Calculations on AuPaCl6 (space group P-1) with r2SCAN+rVV10 yield a calculated electronic band gap of 2.04 eV. With HSE, we obtain for BaCu2Si (space group Pmmn) a calculated electronic band gap of 0.00 eV. Calculations on MnGe2O6 (space group C2/c) with r2SCAN+U yield a calculated electronic band gap of 2.06 eV. Calculations on cobalt phosphosulphide (space group Pmn2_1) with HSE yield a calculated electronic band gap of 1.17 eV. Measurements on CoPS (pyrite-type derivative, tetragonal) find a band gap of 0.4 eV (298 K). With r²SCAN, we obtain for Ni2IrGa3 (space group P4/mmm) a calculated electronic band gap of 0.00 eV. With HSE, we obtain for Eu2Cu(SO4)2(OH)4 (space group P2_1/c) a calculated electronic band gap of 1.46 eV. With HSE, we obtain for Li2AgBr2Cl (space group Cmc21) a calculated electronic band gap of 4.61 eV. Calculations on CaBi2GaO6 (space group R3) with r²SCAN yield a calculated electronic band gap of 0.35 eV. Calculations on 2H-barium cobaltate with HSE yield a calculated electronic band gap of 2.70 eV. Calculations on In2CrCl2F2 (space group P-1) with r2SCAN+U+rVV10 yield a calculated electronic band gap of 1.40 eV. Calculations on Bi2AuPuO8 (space group P-1) with r²SCAN yield a calculated electronic band gap of 1.10 eV. Calculations on Mg6Pt5Zn (space group P2/m) with r²SCAN yield a calculated electronic band gap of 0.00 eV.